formula, symmetry, case, functional, remark, result
wurtzite GaN, P63mc, "As on N's site next to interstitial F, charge 0, spin 1/2, about Cs symmetry", DD-PBE0 on HSE06 geometries, this charge is never the stable one, net spin magnetization summed over all As sites 0.37 electrons; net spin magnetization summed over all F sites 0.12 electrons; net spin magnetization summed over all Ga sites 0.20 electrons; net spin magnetization summed over all N sites 0.30 electrons
beta-gallia, C2/m, "As replacing Ga, S = 1/2 center of charge +1 and roughly Cs symmetry, on the Ga site coordinated by 4 O at 1.84 Å on average", r2SCAN on HSE06 geometries, this charge is never the stable one, net spin magnetization summed over all As sites 0.32 electrons; net spin magnetization summed over all Ga sites 0.04 electrons; net spin magnetization summed over all O sites 0.64 electrons